Calculated properties

When hexagonal LaAl5 (P6/mmm, No. 191) is calculated with r²SCAN, the energy of formation is -0.29 eV/atom.
We ran r2SCAN+rVV10 on tetragonal Cu3SbTe4 (I-42m, No. 121) and found that its energy of formation is -0.07 eV/atom.
We ran r²SCAN on NbV15P64 (C2) and found that its energy of formation is -0.44 eV/atom.
When BaSrLa4Be2O10 (P21) is calculated with r²SCAN, the energy of formation is -3.36 eV/atom.
When tetragonal FeTiTaO6 (P42nm, No. 102) is calculated with HSE, the energy of formation is -2.69 eV/atom.
When monoclinic Ba2WO3F4 (Cc, No. 9) is calculated with r²SCAN, the energy of formation is -3.46 eV/atom.
We ran HSE06+D3 on Mo7SeF48 (Im-3m) and found that its energy of formation is -2.35 eV/atom.
We ran r²SCAN on monoclinic Rb24La7WSb16O48 (Cm, No. 8) and found that its energy of formation is -2.07 eV/atom.
We ran r²SCAN on orthorhombic Ho3NiSi2 (Pnma, No. 62) and found that its energy of formation is -0.82 eV/atom.
We ran r²SCAN on tetragonal ThNi2Ge2 (I4/mmm, No. 139) and found that its energy of formation is -0.72 eV/atom.
We ran HSE on triclinic Cu2ZnSiTe3S (P1, No. 1) and found that its energy of formation is -0.38 eV/atom.
When cubic MgHf3N4 (Pm-3m, No. 221) is calculated with r²SCAN, the energy of formation is -1.85 eV/atom.
We ran r2SCAN+rVV10 on monoclinic Pr5UN6 (C2/m, No. 12) and found that its energy of formation is -1.65 eV/atom.
When tetragonal Na2NiH4 (I4/mmm, No. 139) is calculated with r²SCAN, the energy of formation is -0.25 eV/atom.
We ran r²SCAN on orthorhombic Ba2Sn (Pnma, No. 62) and found that its energy of formation is -0.77 eV/atom.
We ran r2SCAN+rVV10 on tetragonal Cd4BeTe5 (I-4, No. 82) and found that its energy of formation is -0.49 eV/atom.